SnCoSc₃ (space group P6₃/mmc) by DFT-r2SCAN => number of 3d electrons per scandium atom in filled states 1.9, occupied Sc 3d band center relative to the Fermi level -1.80 eV, number of 3d electrons per cobalt atom in filled states 8.0, occupied Co 3d band center relative to the Fermi level -2.10 eV, number of 5s electrons per tin atom in filled states 1.5, occupied Sn 5s band center relative to the Fermi level -7.62 eV
MgRb₄H₆ (space group P4/mnc) by DFT-HSE06 => calculated band gap Eg 3.11 eV
Pu₂Li₃Cl₈ (space group P1̄) by DFT-r2SCAN => saturation magnetisation μ_0M_s 0.41 T
AgPt₂Ca₆ (space group Immm) by DFT-r2SCAN => number of 5d electrons per platinum atom in filled states 9.5, occupied Pt 5d band center relative to the Fermi level -3.13 eV, number of 4d electrons per silver atom in filled states 9.9, occupied Ag 4d band center relative to the Fermi level -4.79 eV
FeSrSbO₅ (space group C2/c) by r2SCAN+U => hole eff. mass (9° from ab-plane normal) 1.8 m_0, mh* (9° from a) 5.5 m_0, hole effective mass along [010] 9.3 m_0
Zr2CuGa2 (space group P4/mbm) by DFT-r2SCAN => closest Cu–Ga contact distance 2.50 Å, closest Zr–Ga contact distance 2.75 Å
TaHf₂Se₆ (space group C2/m) by r2SCAN+rVV10 => real part of the dielectric function at 633 nm 7.6, optical dielectric constant (imaginary part, 633 nm) 15
Ir₆Cr₅V (space group Immm) by DFT-r2SCAN => elastic constant C44 178 GPa, elastic constant C55 199 GPa, elastic constant C66 181 GPa